Computed values

tetragonal YRhAl5 [P4/mmm, #123] was studied in MACE-MPA-0 (machine-learned potential), where its C44 equals 84.00 GPa, its VRH Poisson's ratio equals 0.205, its longitudinal wave velocity of the polycrystalline aggregate equals 6.905 km s⁻¹, its polycrystalline shear wave velocity equals 4.207 km s⁻¹ and its Debye temperature (elastic) equals 526.8 K.
Within PET-MAD-S 1.6 (machine-learned potential), AuInAt4 [I-4] is found to have a C44 of 7.64 GPa, a VRH Poisson's ratio of 0.326, a longitudinal wave velocity of the polycrystalline aggregate of 1.423 km s⁻¹, a polycrystalline shear wave velocity of 0.722 km s⁻¹ and a Debye temperature (elastic) of 69.13 K.
CdGa2GeAs4 [I-42m] was studied in MACE-MPA-0 (machine-learned potential), where its C44 equals 31.77 GPa, its VRH Poisson's ratio equals 0.322, its longitudinal wave velocity of the polycrystalline aggregate equals 4.043 km s⁻¹, its polycrystalline shear wave velocity equals 2.074 km s⁻¹ and its Debye temperature (elastic) equals 236.3 K.
Within MACE-MPA-0 (machine-learned potential), Mg4La2AlInO2 [I4/mmm] is found to have a C44 of 50.00 GPa, a VRH Poisson's ratio of 0.196, a longitudinal wave velocity of the polycrystalline aggregate of 5.017 km s⁻¹, a polycrystalline shear wave velocity of 3.084 km s⁻¹ and a Debye temperature (elastic) of 373.2 K.
HgGa2Se2 [R-3m] was studied in PET-OMAD-S (machine-learned potential) (remark: doubtful: it relaxed to a cell whose proportions differ from the given one's by over 8%), where its C44 equals 4.51 GPa and its VRH Poisson's ratio equals 0.266.
tetragonal AuCuGa2Se4 [I-4, #82] was studied in SevenNet-l3i5 (machine-learned potential), where its C44 equals 20.62 GPa, its VRH Poisson's ratio equals 0.367, its longitudinal wave velocity of the polycrystalline aggregate equals 3.577 km s⁻¹, its polycrystalline shear wave velocity equals 1.639 km s⁻¹ and its Debye temperature (elastic) equals 190.3 K.
Within MACE-MPA-0 (machine-learned potential), hexagonal TaAuCu [P-6m2, #187] is found to have a C44 of 40.30 GPa, a VRH Poisson's ratio of 0.370, a longitudinal wave velocity of the polycrystalline aggregate of 4.501 km s⁻¹, a polycrystalline shear wave velocity of 2.045 km s⁻¹ and a Debye temperature (elastic) of 274.4 K.
Within SevenNet-0 (machine-learned potential), tetragonal BaCuSn2Ge [I4mm, #107] is found to have a C44 of 11.82 GPa, a highest zone-center phonon frequency of the computed cell of 171.2 cm⁻¹, an energy of mixing ΔE_mix (reference states: BaCuSn3 and BaCuGe3, both in space group I4mm) of -6.529 meV per atom, a VRH Poisson's ratio of 0.386, a longitudinal wave velocity of the polycrystalline aggregate of 3.142 km s⁻¹ and a polycrystalline shear wave velocity of 1.353 km s⁻¹.
Within SevenNet-0 (machine-learned potential), tetragonal K2SbO3F [I4mm, #107] is found to have a C44 of 21.94 GPa, a VRH Poisson's ratio of 0.260, a longitudinal wave velocity of the polycrystalline aggregate of 5.364 km s⁻¹, a polycrystalline shear wave velocity of 3.053 km s⁻¹ and a Debye temperature (elastic) of 402.7 K.
tetragonal TiRu5Si4 [P4/mmm, #123] was studied in PET-OMat-S (machine-learned potential), where its C44 equals 76.28 GPa, its VRH Poisson's ratio equals 0.313, its longitudinal wave velocity of the polycrystalline aggregate equals 6.612 km s⁻¹, its polycrystalline shear wave velocity equals 3.453 km s⁻¹ and its Debye temperature (elastic) equals 488.8 K.
Within PET-OMAD-S (machine-learned potential), tetragonal Mg2SnSiAs4 [I-4, #82] is found to have a C44 of 31.86 GPa, a VRH Poisson's ratio of 0.319, a longitudinal wave velocity of the polycrystalline aggregate of 4.565 km s⁻¹, a polycrystalline shear wave velocity of 2.353 km s⁻¹ and a Debye temperature (elastic) of 266.8 K.
rhombohedral NaBiSn2O6 [R3, #146] was studied in SevenNet-0 (machine-learned potential), where its C44 equals 60.42 GPa, its VRH Poisson's ratio equals 0.287, its longitudinal wave velocity of the polycrystalline aggregate equals 5.277 km s⁻¹, its polycrystalline shear wave velocity equals 2.886 km s⁻¹ and its Debye temperature (elastic) equals 402.6 K.
Within GAM, tetragonal Hg3ZnSe4 [I-42m, #121] is found to have a C44 of 21.46 GPa, a VRH Poisson's ratio of 0.317, a longitudinal wave velocity of the polycrystalline aggregate of 2.915 km s⁻¹, a polycrystalline shear wave velocity of 1.509 km s⁻¹ and a Debye temperature (elastic) of 160.8 K.
hexagonal Na2LiAs [P63/mmc, #194] was studied in PET-MAD-S 1.6+D3(BJ) (machine-learned potential), where its C44 equals 19.23 GPa, its VRH Poisson's ratio equals 0.166, its longitudinal wave velocity of the polycrystalline aggregate equals 4.835 km s⁻¹, its polycrystalline shear wave velocity equals 3.060 km s⁻¹ and its Debye temperature (elastic) equals 364.6 K.
Within SevenNet-0 (machine-learned potential), Cd2BiSbO6 [R-3] is found to have a C44 of 49.48 GPa, a VRH Poisson's ratio of 0.316, a longitudinal wave velocity of the polycrystalline aggregate of 4.911 km s⁻¹, a polycrystalline shear wave velocity of 2.549 km s⁻¹ and a Debye temperature (elastic) of 346.1 K.
Within PET-MAD-S 1.6 (machine-learned potential), tetragonal PbMg4SeTe4 [I4/mmm, #139] is found to have a C44 of 27.17 GPa, a VRH Poisson's ratio of 0.232, a longitudinal wave velocity of the polycrystalline aggregate of 3.966 km s⁻¹, a polycrystalline shear wave velocity of 2.343 km s⁻¹ and a Debye temperature (elastic) of 257.6 K.
cubic CaLaPdAg [F-43m, #216] was studied in PBEsol, where its C44 equals 22.26 GPa, its direction-averaged Drude plasma frequency equals 4.579 eV, its orientation-averaged ρλ product equals 12.76 10⁻¹⁶ Ω m², its VRH Poisson's ratio equals 0.345, its longitudinal wave velocity of the polycrystalline aggregate equals 3.650 km s⁻¹ and its polycrystalline shear wave velocity equals 1.777 km s⁻¹.
Within MACE-MPA-0 (machine-learned potential), hexagonal Fe3GaZn2 [P6/mmm, #191] (remark: not the ground state) is found to have a C44 of 42.67 GPa, a highest zone-center phonon frequency of the computed cell of 268.5 cm⁻¹ and a VRH Poisson's ratio of 0.307.
Within SevenNet-0 (machine-learned potential), tetragonal BaSrGa2Al2 [P4mm, #99] is found to have a C44 of 11.65 GPa, a VRH Poisson's ratio of 0.339, a longitudinal wave velocity of the polycrystalline aggregate of 3.201 km s⁻¹, a polycrystalline shear wave velocity of 1.581 km s⁻¹ and a Debye temperature (elastic) of 175.2 K.
rhombohedral Cs2K2ZnSb2 [R-3m, #166] was studied in SevenNet-0 (machine-learned potential), where its C44 equals 4.60 GPa, its VRH Poisson's ratio equals 0.228, its longitudinal wave velocity of the polycrystalline aggregate equals 2.053 km s⁻¹, its polycrystalline shear wave velocity equals 1.218 km s⁻¹ and its Debye temperature (elastic) equals 108.8 K.
Within SevenNet-0 (machine-learned potential), trigonal Be2HgZnTe4 [P3m1, #156] is found to have a C44 of 11.50 GPa, a VRH Poisson's ratio of 0.363, a longitudinal wave velocity of the polycrystalline aggregate of 3.288 km s⁻¹, a polycrystalline shear wave velocity of 1.524 km s⁻¹ and a Debye temperature (elastic) of 169.4 K.
rhombohedral BaAl2SnO6 [R-3, #148] was studied in MACE-MPA-0 (machine-learned potential), where its C44 equals 21.23 GPa, its highest zone-center phonon frequency of the computed cell equals 590.9 cm⁻¹, its VRH Poisson's ratio equals 0.321, its longitudinal wave velocity of the polycrystalline aggregate equals 6.158 km s⁻¹, its polycrystalline shear wave velocity equals 3.160 km s⁻¹ and its Debye temperature (elastic) equals 429.3 K.
Within PET-OMat-S (machine-learned potential), tetragonal MnNi5P [P4/mmm, #123] is found to have a C44 of 95.82 GPa, a VRH Poisson's ratio of 0.303, a longitudinal wave velocity of the polycrystalline aggregate of 6.064 km s⁻¹, a polycrystalline shear wave velocity of 3.221 km s⁻¹ and a Debye temperature (elastic) of 474.3 K.
rhombohedral CdGa4P4Se [R3m, #160] was studied in PET-OMat-S+D3(BJ) (machine-learned potential), where its C44 equals 6.95 GPa and its VRH Poisson's ratio equals 0.366.